Calculated properties

SevenNet-0 (machine-learned potential) predicts that ordered Hg₀.₅Zn₀.₅Se (space group P3m1) has an average volume per atom of 27.2 Å3/atom.

MACE-MPA-0 (machine-learned potential) gives Mn₆PdRu (space group P6̄m2) (+1.5% (0001) biaxial strain) an average volume per atom of 13.0 Å3/atom.

PBE+D3(BJ) predicts that MoSSe (space group P-6m2) (+2.4% biaxial strain in the (0001) plane) (remark: doubtful: the gap is so narrow that the bands may be inverted) has a hole effective mass mh* harmonically averaged over directions of 0.674 mₑ.

DFT (r2SCAN) gives Sn3Si (space group P-4m2) (-0.8% uniaxial strain along [110]) a mean transverse normal strain of 0.258 %.

DFT (r2SCAN) predicts that ordered Sn₀.₇₅Si₀.₂₅O₂ (space group R3̄) (+3% strain along the [112̄0] axis, no transverse cell relaxation) has a calculated band gap of 1.65 eV.

r2SCAN+D3(BJ) gives ordered InTe₀.₅Se₀.₅ (space group R3m) an electron effective mass of 0.10 mₑ.

DFT-PBE predicts that ordered Cd₀.₅Zn₀.₅Se (space group P3m1) (pressurized to 6 GPa) has an average volume per atom of 24.0 Å3/atom.

MACE-MPA-0 (machine-learned potential) predicts that ordered Nb₀.₅Ta₀.₅N (space group P6̄m2) has a C44 of 124.2 GPa.